DFT results

the bilayer with ZrSe2 below and SnSSe above, AbC BaC stacking, SnSSe layered Se-Sn-S from the bottom (site letters run upward, cations lowercase and anions uppercase, layers constrained to equal in-plane lattice constants) was studied in DFT (LDA) (remark: not checked against measurements; rough, as the gap is nearly or fully closed), where its VBM relative to the vacuum level above equals -5.994 eV and its CBM energy referenced to the top-surface vacuum level equals -5.859 eV. a bilayer of SnSSe (S-Sn-Se from the bottom) on SnS2 in AbC AbC stacking (sites lettered from the bottom, anions in capitals, strained to a common lattice) was studied in optB86b-vdW (remark: not checked against measurements), where its VBM relative to the vacuum level above equals -5.994 eV and its CBM energy referenced to the top-surface vacuum level equals -5.214 eV.